Computed values

r2SCAN meta-GGA predicts that Pd₈Sn₂Bi in C2/m has an interband ε2 (0.5 eV) of 74, an interband ε2 (0.75 eV) of 39, an interband ε2 (1 eV) of 31, an interband ε2 (1.25 eV) of 22, an interband ε2 (1.5 eV) of 18 and an interband ε2 (2 eV) of 14.
r2SCAN meta-GGA gives KAcCu₂H₆ in C2/c an electron density of states mass of 0.61 m_e, an effective density of conduction states at 300 K of 1.2e+19 per cm³, a distance to the next conduction band of 0.60 eV, a hole mass of 1.0 m_e, a hole density of states mass of 1.0 m_e and an effective density of valence states at 300 K of 2.6e+19 per cm³.
r2SCAN+rVV10 gives C₁₆H₁₈Cu₃N₂O₁₈P₄ in P1̄ an electrons per atom (filled shells, C 2p) of 2.7, a band centre from the valence band top (filled shells, C 2p) of -5.38 eV, an electrons per atom (filled shells, P 3p) of 1.3, a band centre from the valence band top (filled shells, P 3p) of -5.91 eV, an electrons per atom (filled shells, O 2p) of 4.9 and a band centre from the valence band top (filled shells, O 2p) of -3.71 eV.
r2SCAN+U predicts that Ca2NiIrO6 in C2/m has a hole mass (at 11° from the normal to the ab plane) of 1.2 m_e, a hole mass (along b) of 2.5 m_e and a hole mass (at 11° from a) of 6.0 m_e.